{"formula": "Mo(PhEt)2 adsorbed on Mo(321) precovered with 7.8 O per nm²", "case": "1.67 nm² cell, PhEt: ethylbenzene", "xc": "rev-vdW-DF2", "remark": "this method missed its lab check on clean surfaces; a pose with a barely broken bond is lower; an adsorbate's ring lies on the surface, and has nearly left its metal; an adsorbed state may be short-lived", "E_ads (negative if bound) [eV]": -2.48}
{"formula": "Ru(hfac)2(CO)2 adsorbed on Ru(0001) precovered with 0.6 hfac per nm²", "case": "1.59 nm² cell, hfac: hexafluoroacetylacetonate", "xc": "RPBE//rev-vdW-DF2", "remark": "the same calculation in rev-vdW-DF2 missed its lab check on clean surfaces; an adsorbed state may be short-lived", "E_ads (negative if bound) [eV]": 1.64, "change in E_ads with respect to the pristine surface (positive = less strongly bound) [eV]": 0.60}